Computed values

compound  symmetry  case  theory  result  experiment
ZrTiO4  P21  -  DFT-r2SCAN  formation energy -3.53 eV per atom  ZrTiO4 (Pbcn): formation enthalpy -2024.1 kJ/mol (298 K)
ordered Hf0.5Zr0.5O2  Pmmn, No. 59  under biaxial strain of -0.75% in the (001) plane  DFT-r2SCAN  volume 11.0 Å³ per atom  -
As1 K1 O4 Tl2  I-42m, No. 121  -  DFT-r2SCAN  lowest optical phonon at the zone centre (negative if imaginary) 48.94 cm⁻¹  -
ordered AgBr0.75Cl0.25  Pm-3m, No. 221  -  DFT-HSE06  theoretical band gap 2.00 eV  -